DFT results

When a Cl(O)-Va(Al) pair in sapphire (Al2O3) (charge -1, spin 1/2, about C1 symmetry, nucleus: Al with 6 O at 1.85 to 1.97 Å, 4.0 Å from the atom with the most spin) is calculated with PBEsol on HSE06 geometries (remark: the isotropic part lacks core polarization), the ²⁷Al Fermi contact coupling A_iso is 4.61 MHz and the axial part b of the aluminum-27 hyperfine interaction (A∥ = A_iso + 2b) is 1.63 MHz.
We ran HSE06 on r²SCAN geometries on a Ga atom (bonded to 4 O at 1.78 to 1.89 Å) in InGaZnO4 quenched into the amorphous state at 3 K ps⁻¹ (defect-free, quenched sample 8) (remark: such values missed their lab check; a learned potential made the glass) and found that its quadrupole interaction constant C_Q of the ⁷¹Ga nucleus is 17.0 MHz.
We ran r²SCAN + harmonic transition-state theory on a Si dangling bond (backed by three Si, a centre of the Pb family) near the interface of Si4O5N2/Si(001) (0.9 Å into the Si from interface 1, total charge 0, reaction: Si-H + H′2 → Si-H′ + HH′) (remark: one path at one site in one model; only H's modes are counted; no tunnelling; the same calculation in HSE06 missed its lab check) and found that its hydrogen-to-deuterium isotope effect on the forward reaction rate at 125 °C is 3.2, its hydrogen-to-deuterium isotope effect on the forward reaction rate at 400 °C is 2.2, its H/D KIE for the reverse step at 125 °C is 3.1 and its H/D KIE for the reverse step at 400 °C is 2.2.
We ran r²SCAN+rVV10//rev-vdW-DF2 on the reaction Ni(tmeda)Cl2(g) + 4 SiH3Cl(g) → NiSi(s) + tmeda(g) + 3 SiCl2(g) + 6 H2(g) (tmeda: tetramethylethylenediamine) (remark: this method missed its lab check, putting depositions too far uphill) and found that its ZPE-uncorrected reaction energy (electronic energies only) is 3.68 eV, its Gibbs reaction energy at 200 °C, all gases at 1 bar each is 0.09 eV, its Gibbs reaction energy at 300 °C, all gases at 1 bar each is -0.56 eV and its Gibbs reaction energy at 400 °C, all gases at 1 bar each is -1.22 eV.
When an N atom (bonded to 2 C and Al; one of 3 alike) of intact adsorbed Al(NMe2)3 on Ru(0001) surface with a 1/4 ML p(2×2) oxygen adlayer in hcp hollow sites (coverage 0.99 per nm²) is calculated with RPBE ΔSCF on r²SCAN+rVV10 geometries (remark: not checked against measurements), the core-level N 1s binding-energy shift (relative to N bonded to 2 C and Al in gaseous Al(NMe2)3, after adding the adsorbate-free surface's work function) is -0.67 eV.
When BCl3 on clean W(110) (coverage 0.88 per nm², reacted: split into BCl (on W) and 2 × Cl (on W), 2 B-Cl bonds opened) is calculated with rev-vdW-DF2 (remark: the same calculation in r2SCAN+rVV10 missed its lab check; other products may be lower), the energy change on reactive adsorption of the gas-phase molecule (negative if exothermic) is -4.26 eV.
When Pb adatom on free-standing 1H-MoS2 monolayer with a θ = 21.8° 5-7 tilt GB featuring S-S bonds (at the transition state for passing through) is calculated with r²SCAN+rVV10, the out-of-plane distance from the center plane of the sheet is 0.00 Å, the Pb Bader charge is 0.86 e, the shortest Pb–S interatomic distance is 2.59 Å, the shortest Pb–Mo interatomic distance is 2.68 Å and the E_def of the sheet is 3.27 eV.
When the reaction [Rh(OH)(H2O)5]²⁺ ⇌ [Rh(OH)2(H2O)4]⁺ + H⁺ in aqueous solution is calculated with DLPNO-CCSD(T)/CBS//B3LYP-D4 plus ωB97M-V/SMD solvation with no outer waters and a literature proton hydration energy (remark: the same calculation in ωB97M-V/SMD missed its lab check; the method's mean absolute error on like measurements is 4.4 log units), the dissociation constant (pKa, 25 °C) is 0.4.
When an O atom (in C5H8O2; bonded to H and C; donating an H bond to O) of reacted acetylacetone (enol) (inserted into a surface Ge-Si bond) on (100) surface of Si0.5Ge0.5 with each dimer capped by OH at silicon and H at germanium, the groups alternating sides along the row (coverage 0.82 per nm²) is calculated with r²SCAN on r²SCAN+rVV10 geometries (remark: one random arrangement of the alloy; other products may be lower), the ground-state Bader charge of O is -1.24 e, the Bader charge of O with the core hole (hole charge included) is -0.74 e and the extra electrons in the adsorbate's Bader volumes with the core hole relative to the ground state (overestimate of charge transfer) is 0.22.
When gaseous Zn(NMe2)⁺ (triplet, cation of: (dimethylamido)zinc) is calculated with B2GP-PLYP-D3(BJ)//ωB97X-D3(BJ) (remark: the singlet is spin-contaminated, so the true gap is probably about twice this), the electronic energy of the singlet state with respect to the triplet state is 0.13 eV.
When the aqueous equilibrium [SiF(OH)4]⁻ + HF ⇌ [SiF2(OH)3]⁻ + H2O is calculated with LC-ωPBE-D3(BJ)/SMD//B3LYP-D4 with no outer waters (remark: not checked against measurements, and ωB97M-V/SMD's mean absolute error on binding constants is 8.1 log units), the log10 equilibrium constant (25 °C) is 11.4.
We ran r2SCAN on Si on Hf's site paired with one Hf vacancy in HfSi (Pnma) (remark: this method missed its lab check on diffusion in compounds; a lower path may exist) and found that its migration barrier along the a axis is 3.89 eV, its diffusion activation energy Q along the a axis, defect formation plus migration, stoichiometric composition at 300 °C is 9.36 eV, its b-axis migration barrier is 2.81 eV, its b-axis diffusion activation energy, E_f + Em, stoichiometric crystal at 300 °C is 8.29 eV, its migration energy along b, referenced to the lowest-energy metastable state on the migration path is 2.73 eV and its migration energy along the c axis is 3.05 eV.